Within ωB97X-D3(BJ), gaseous LaBr2(NH2) (name: amidodibromolanthanum) is found to have a La Hirshfeld charge of 0.92 e, a Hirshfeld charge on each Br atom of -0.33 e and a sum of Hirshfeld atomic charges in the amido ligand of -0.26 e.
gaseous LaMe2⁻ (singlet, anion of: dimethyllanthanum) was studied in ωB97X-D3(BJ), where its La Hirshfeld charge equals -0.13 e and its charge per CH3 ligand (Hirshfeld) equals -0.43 e.
Within ωB97X-D3(BJ), gaseous LaOBr⁻ (doublet, anion of: bromooxolanthanum) is found to have a La Hirshfeld charge of 0.13 e, an O Hirshfeld charge of -0.67 e, a Br Hirshfeld charge of -0.46 e, a Hirshfeld atomic spin population of lanthanum of 0.98, a Hirshfeld atomic spin population of oxygen of 0.00 and a Hirshfeld atomic spin population of bromine of 0.01.
Within ωB97X-D3(BJ), gaseous LaCl2(NHMe)⁻ (doublet, anion of: dichloro(methylamido)lanthanum) is found to have a La Hirshfeld charge of 0.22 e, a Hirshfeld charge on each Cl atom of -0.43 e, a Hirshfeld charge on the methylamido ligand of -0.36 e, a Hirshfeld atomic spin population of lanthanum of 0.94, a Hirshfeld spin population per Cl atom of 0.01 and a Hirshfeld spin population on the methylamido ligand of 0.03.